Computed values

| Compound | Space group | System | Functional | Remark | Total magnetisation (charge state -1) [μ_B] |
|---|---|---|---|---|---|
| HfZrO4 | Pc | Al on Hf's site next to Sr on Hf's site, an ordered alloy | HSE06 | the host may rearrange around Al_Hf–Sr_Hf(-1) | 0 |